When Co2Pt8ZnCd [I4/mmm] is calculated with HSE, the volume is 15.0 Å^3/atom.